Calculated properties

Formula	System	Method	Remark	Result
SiFI₂–MoSi₂(110) adsorption system (tetragonal substrate, molybdenum/silicon surface termination)	-	rev-vdW-DF2	-	shortest adsorbate-to-substrate Si–Mo bond distance 2.46 Å; nearest-neighbor distance from adsorbate Si to surface Si 2.81 Å; shortest adsorbate-to-substrate I–Mo bond distance 2.87 Å; d(F–Si) in the adsorbate 1.62 Å; longest silicon-iodine bond length in the adsorbate 2.84 Å
SiBrCH3 adsorbed on Si-terminated Mo5Si3(110)	-	rev-vdW-DF2	-	shortest adsorbate-to-substrate Si–Mo bond distance 2.52 Å; d(C–H) in the adsorbate 1.10 Å; d(C–Si) in the adsorbate 1.89 Å; d(Si–Br) in the adsorbate 2.31 Å
SiH3SiH2 adsorbed on Mo(321) precovered with 3.6 N(CH3)2 per nm²	1.11 nm² cell	rev-vdW-DF2	an adsorbed state may be short-lived	shortest adsorbate-to-substrate Si–Mo bond distance 2.48 Å; shortest adsorbate-to-substrate H–Mo bond distance 1.85 Å; longest silicon-hydrogen bond length in the adsorbate 1.70 Å; internal Si-Si bond length of the adsorbate 2.36 Å